DFT results

BaPd2O4 (I41/a) was studied in DFT-r2SCAN, where its average atomic basin volume of barium from Bader analysis equals 22.7 Å³, its average atomic basin volume of palladium from Bader analysis equals 14.8 Å³ and its average atomic basin volume of oxygen from Bader analysis equals 12.4 Å³.